Computed values

compound & case & method & remark & segregation energy E$_{seg}$ (zero: solute substituting in bulk Al$_3$Sc, negative: bound) [eV] \\
\hline
Al$_3$Sc (L12, Cu3Au structure type), Σ5 (210)[001] symmetric tilt GB, Mo on Al site & substitutional at the most open Al site, one solute per 1.12 nm² & r2SCAN & not checked against measurements & -0.55 \\